tetragonal Al3Ti (I4/mmm), Co impurity, rich conditions defined by equilibrium with the elemental solids or by vacancy formation energies falling to zero, other intermetallic or compound phases disregarded
functional: PBEsol on r²SCAN geometries
remark: the same calculation in r2SCAN missed its lab check; this route is in doubt
equilibrium activation energy of diffusion by Al vacancies, from its most stable site (Ti-rich): 2.95 eV
equilibrium activation energy of diffusion by Al vacancies, from its most stable site (Al-rich): 4.64 eV

tetragonal Al2Cu (I4/mcm), Ge impurity, rich conditions defined by equilibrium with the elemental solids or by vacancy formation energies falling to zero, other intermetallic or compound phases disregarded
functional: optB86b-vdW on r²SCAN geometries
remark: the same calculation in r2SCAN missed its lab check
equilibrium activation energy of diffusion by Al vacancies, from its most stable site (Cu-rich): 1.66 eV
equilibrium activation energy of diffusion by Al vacancies, from its most stable site (Al-rich): 1.90 eV